Calculated properties

Q: What does MS2 give for ordered Sn0.5Ge0.5 in Pmma, #51 (pressurized to 6 GPa) (remark: doubtful)?
A: The electronic density of states near the Fermi level (within about 0.2 eV) is 0.046 states/eV per atom.

Q: What does TPSS give for Cu2TlSe2 in I4/mmm, #139?
A: The electronic density of states near the Fermi level (within about 0.2 eV) is 0.470 states/eV per atom.